Calculated properties

Within RPBE, Y on the Ti site (Y(Ti)) in cubic TiC (remark: not checked against measurements) is found to have a diagonal component of the isotropic elastic dipole tensor, P_11 = P_22 = P_33 (positive for lattice expansion) of 16.4 eV.

Within DFT (r2SCAN), Si on the Sb site (Si(Sb)) in zinc-blende GaSb [F4̄3m, cubic] (ground-state configuration in each charge state) (remark: not checked against measurements) is found to have an isotropic elastic dipole in charge state -1 with the Fermi level at the VBM (positive for lattice expansion) of -5.7 eV.

A K interstitial (Kᵢ) in cubic BAs (in the lowest-lying minimum on its diffusion path) was studied in DFT-PBEsol (remark: not checked against measurements), where its isotropic elastic dipole in charge state +1 with the Fermi level at the VBM (positive for lattice expansion) equals 26.3 eV.

Within DFT (r2SCAN), Ru on the Ga site (Ru(Ga)) in cubic GaAs (ground-state configuration in each charge state) is found to have an isotropic elastic dipole in charge state +1 with the Fermi level at the VBM (positive for lattice expansion) of -1.1 eV.

Tc on the Si site (Tc(Si)) in zinc-blende Si₀.₅Ge₀.₅ [F4̄3m, cubic] (chemically ordered alloy, most stable configuration at every charge state) was studied in hybrid DFT (HSE06) (remark: not checked against measurements), where its isotropic elastic dipole in charge state +1 with the Fermi level at the VBM (positive for lattice expansion) equals 2.4 eV.

Within DD-r²SCAN, Sc on Mg's site next to interstitial H in MgO [Fm-3m] (in its lowest form at each charge) (remark: not checked against measurements) is found to have an isotropic elastic dipole in charge state 0 (positive for lattice expansion) of 12.7 eV.

Within DFT (r2SCAN), a Se vacancy (V(Se)) in zinc-blende ZnSe (ground-state configuration in each charge state) (remark: not checked against measurements) is found to have an isotropic elastic dipole in charge state +2 with the Fermi level at the VBM (positive for lattice expansion) of 9.8 eV.